First-principles data

r²SCAN gives Cu6Zn8Ge in R-3 an Im ε_inter at ħω = 0.5 eV of 141, an Im ε_inter at ħω = 0.75 eV of 50, an Im ε_inter at ħω = 1 eV of 29, an Im ε_inter at ħω = 1.25 eV of 25, an Im ε_inter at ħω = 1.5 eV of 24 and an Im ε_inter at ħω = 2 eV of 18.

r²SCAN gives Ti2Co3Pt3 in Pmmm an Im ε_inter at ħω = 3 eV of 26 and an Im ε_inter at ħω = 5 eV of 7.6.

r²SCAN predicts that CaMg2Pd9 in P4/mmm has an Im ε_inter at ħω = 0.5 eV of 65, an Im ε_inter at ħω = 0.75 eV of 43, an Im ε_inter at ħω = 1 eV of 32, an Im ε_inter at ħω = 1.25 eV of 25, an Im ε_inter at ħω = 1.5 eV of 19 and an Im ε_inter at ħω = 2 eV of 16.

r²SCAN gives Nb3Mo7 in C2/m an Im ε_inter at ħω = 0.5 eV of 29, an Im ε_inter at ħω = 0.75 eV of 23, an Im ε_inter at ħω = 1 eV of 34, an Im ε_inter at ħω = 1.25 eV of 38, an Im ε_inter at ħω = 1.5 eV of 35 and an Im ε_inter at ħω = 2 eV of 25.

r2SCAN+rVV10 gives Sr3PdAs4 in Immm an Im ε_inter at ħω = 3 eV of 11 and an Im ε_inter at ħω = 5 eV of 6.9.

r²SCAN gives Mg3Au4Zn2 in C2/m an Im ε_inter at ħω = 0.5 eV of 80, an Im ε_inter at ħω = 0.75 eV of 57, an Im ε_inter at ħω = 1 eV of 38, an Im ε_inter at ħω = 1.25 eV of 32, an Im ε_inter at ħω = 1.5 eV of 27 and an Im ε_inter at ħω = 2 eV of 15.

r²SCAN gives Ti4AgIn in Cmmm an Im ε_inter at ħω = 3 eV of 17 and an Im ε_inter at ħω = 5 eV of 6.7.

r²SCAN gives Sc4MgRhCu2 in R-3m an Im ε_inter at ħω = 3 eV of 9.3 and an Im ε_inter at ħω = 5 eV of 8.6.

r²SCAN predicts that La2Al3Si4 in Cmce has an Im ε_inter at ħω = 3 eV of 22 and an Im ε_inter at ħω = 5 eV of 8.1.

r²SCAN gives Sr3In8Al3 in Immm an Im ε_inter at ħω = 0.5 eV of 79, an Im ε_inter at ħω = 0.75 eV of 61, an Im ε_inter at ħω = 1 eV of 45, an Im ε_inter at ħω = 1.25 eV of 40, an Im ε_inter at ħω = 1.5 eV of 32 and an Im ε_inter at ħω = 2 eV of 28.

r²SCAN gives LaCu11Al in C2/m an Im ε_inter at ħω = 3 eV of 12 and an Im ε_inter at ħω = 5 eV of 5.6.

r²SCAN predicts that CaYB12 in P4/mmm has an Im ε_inter at ħω = 3 eV of 5.5 and an Im ε_inter at ħω = 5 eV of 9.0.

r²SCAN gives Ba2Ca6Ir in Fm-3m an Im ε_inter at ħω = 0.5 eV of 62, an Im ε_inter at ħω = 0.75 eV of 32, an Im ε_inter at ħω = 1 eV of 18, an Im ε_inter at ħω = 1.25 eV of 15, an Im ε_inter at ħω = 1.5 eV of 11 and an Im ε_inter at ħω = 2 eV of 8.4.

r²SCAN gives Hf3Cu4Sn4 in I-42m an Im ε_inter at ħω = 3 eV of 15 and an Im ε_inter at ħω = 5 eV of 9.5.

r²SCAN predicts that ordered ScPt2Sn0.5Si0.5 in Amm2 has an Im ε_inter at ħω = 0.5 eV of 12, an Im ε_inter at ħω = 0.75 eV of 23, an Im ε_inter at ħω = 1 eV of 22, an Im ε_inter at ħω = 1.25 eV of 18, an Im ε_inter at ħω = 1.5 eV of 19 and an Im ε_inter at ħω = 2 eV of 19.

r2SCAN+rVV10 predicts that La2MgNiBi in P4/mmm has an Im ε_inter at ħω = 0.5 eV of 31, an Im ε_inter at ħω = 0.75 eV of 17, an Im ε_inter at ħω = 1 eV of 17, an Im ε_inter at ħω = 1.25 eV of 13, an Im ε_inter at ħω = 1.5 eV of 15 and an Im ε_inter at ħω = 2 eV of 20.